Computed values

According to HSEsol, the F1 H4 N1 (10-10) surface (P6<sub>3</sub>mc, No. 186) (11.3 Å film) has an IP of 8.13 eV.